At the HSE06 + SOC level, holes in zirconium(IV) fluoride (space group #14) (remark: The holes are so heavy that they may hop rather than move in bands, which the calculation assumes) shows a thermoelectric power at 300 K and a carrier density of 1e+18 cm⁻³ of 837 μV/K, a thermoelectric power at 300 K and a carrier density of 1e+19 cm⁻³ of 638 μV/K, a thermoelectric power at 300 K and a carrier density of 1e+20 cm⁻³ of 440 μV/K and a thermoelectric power at 300 K and a carrier density of 1e+21 cm⁻³ of 241 μV/K. At the r²SCAN+rVV10 level, Sr2P2Se6 (space group P21/c) (at 300 K) shows a phonon frequency at 50% of cumulative κ_lat (grain size 100 nm) of 35 1/cm and a phonon frequency at 90% of cumulative κ_lat (grain size 100 nm) of 98 1/cm. According to r²SCAN+rVV10, iridium tribromide (space group #12) has an average self-force constant of Ir of 316 N/m and an average self-force constant of Br of 121 N/m. According to r²SCAN+U, CrMnY₂O₆ (space group #14) (temperature: 600 K) has a phonon frequency at 50% of cumulative κ_lat (grain size 100 nm) of 89 1/cm and a phonon frequency at 90% of cumulative κ_lat (grain size 100 nm) of 335 1/cm.